First-principles data

formula & system & method & remark & stable charge with the Fermi level at the VBM of amorphous Si3N4 [e] & stable charge with the Fermi level at the CBM of amorphous Si3N4 [e] \\
\hline
interstitial O atom in the vicinity of the SiO2/Si3N4 interface & distance to interface 1 = 2.4 Å, in a-Si3N4, CN(Si) = 2 at q = 0, CN(Si) = 2 at q = -2 & DFT-r2SCAN & one site in one model; shallow levels aren't counted & 0.00 & -2 \\